DFT results

Within RPBE//rev-vdW-DF2, the elementary step HCHO(ad) → HCO(ad) + H(ad) on acac-modified Rh(111) (ligand density 1.9 nm⁻²) (1.57 nm² cell, acac: acetylacetonate) (remark: the clean surface's cell may differ in width) is found to have a coverage-induced shift of the transition-state energy from its clean-surface value, both relative to the gas phase of 0.14 eV.
Within optB88-vdW//rev-vdW-DF2, the reaction (CH3)2NNH2* → N(CH3)2* + NH2* on Ru(0001) precovered with 1.3 dmbd per nm² (1.59 nm² cell, dmbd: 2,3-dimethylbutadiene) (remark: the same calculation in rev-vdW-DF2 missed its lab check on clean surfaces' barriers; the clean surface's cell may differ in width) is found to have a coverage-induced shift of the transition-state energy from its clean-surface value, both relative to the gas phase of 0.38 eV.
the reaction Mo(N(CH3)2)4* → Mo(CH3NCH2)(N(CH3)2)3* + H* on Mo(110) precovered with 9.1 CO per nm² (1.75 nm² cell) was studied in optB88-vdW//rev-vdW-DF2 (remark: the same calculation in rev-vdW-DF2 missed its lab check on clean surfaces' barriers; it binds differently on the clean surface), where its coverage-induced shift of the transition-state energy from its clean-surface value, both relative to the gas phase equals 0.88 eV.
Ir(acac)3* ⟶ Ir(acac)2* + acac* over Ir(111) at a precoverage of 3.7 CO nm⁻² (1.61 nm² cell, acac: acetylacetonate) was studied in r2SCAN+rVV10//rev-vdW-DF2 (remark: the same calculation in rev-vdW-DF2 missed its lab check on clean surfaces' barriers; the clean surface was searched harder than the layer; DFT didn't follow the whole path; the clean surface's value is doubtful), where its coverage-induced shift of the transition-state energy from its clean-surface value, both relative to the gas phase equals 0.48 eV.